DFT results

1. Ag4InF7 (space group P-1): r²SCAN distance to the convex hull 48 meV atom⁻¹, atomisation energy per atom 3.35 eV/atom, density 6.52 g/cm3
2. Nb2Co3Pt4 (space group C2/m): r²SCAN magnitude of the Co spin magnetic moment with spin-orbit coupling 1.89 μB, net spin magnetisation including spin-orbit coupling 5.46 μB per formula unit
3. Ni4RuAl5 (space group P4/mmm): r²SCAN mean Bader charge on nickel atoms -1.75 e, mean Bader charge on ruthenium atoms -2.49 e, mean Bader charge on aluminum atoms 1.90 e
4. C2H4LiO5P (space group P2_1/c): r²SCAN+rVV10 m_h at 2° to the (100) plane normal 8.0 m0, m* of holes at 2° from the c-axis 23 m0, b-axis hole effective mass 44 m0
5. MgNiIr2 (space group C2/m): r²SCAN magnitude of e²qQ/h at the Ni site 6.08 MHz, highest NQR transition frequency for Ni 3.15 MHz
6. Na4Yb2GeP4 (space group Cc): r²SCAN formation energy -0.78 eV/atom
7. SrCr(PO4)2 (space group C2/m): r²SCAN+U shifted to the HSE06 gap refractive index n (λ → ∞) 2.00, high-frequency dielectric constant 3.99, refractive index at 589 nm 2.01, Δn (long-wavelength limit) 0.440, 589 nm birefringence 0.391, optical absorption edge at 1 μm⁻¹ (direct transitions only) 1.91 eV
8. Rb2Co2PdS4 (space group C2/m): r²SCAN total magnetic moment per atom 0.00 μB/atom